Simulation summary

At the r²SCAN+rVV10 level, CuIn5Se8 in #111 shows a net spin moment of 0.00 Bohr magnetons per atom.
According to r2SCAN meta-GGA, SrAl2O4 (strontium aluminate) in #5 has a density ρ of 3.54 g cm⁻³, an energy above the lowest-energy combination of other phases of 14 meV per atom and a crystal binding energy relative to isolated atoms of 6.21 eV/atom.
According to DFT (PBEsol), an isolated Sr solute atom in HfTi2C3 in #71 has a Hf-site substitutional solution enthalpy of Sr of 5.50 eV, a solution energy of Sr on the Hf site at saturation of 5.62 eV and a volume change per Sr atom substituting for Hf of 8.9 Å^3.
At the r²SCAN+rVV10 level, CsBa3Ga5Se10Cl2 in #1 shows a V/N of 28.3 Å³/atom.
At the the study of adsorption in BEEF-vdW (on RPBE's structures) level, a (001) slab of Co9Si4 in #140 shows a BEEF-vdW ensemble spread of the H* binding energy of 0.08 eV, a BEEF-vdW ensemble spread of the S* binding energy of 0.15 eV and a BEEF-vdW ensemble standard deviation of E_ads(H) − E_ads(S) of 0.16 eV.
According to r2SCAN meta-GGA, Cu2InBS4 in #121 has a computed Eg of 0.60 eV.
At the r2SCAN meta-GGA level, TiW3B4 in #25 shows a net spin moment of 0.00 Bohr magnetons per atom.
According to r2SCAN meta-GGA, ordered Sn0.875Ge0.125O2 in #71 has a shear modulus of elasticity of 101 GPa and a Young's modulus of 261 GPa.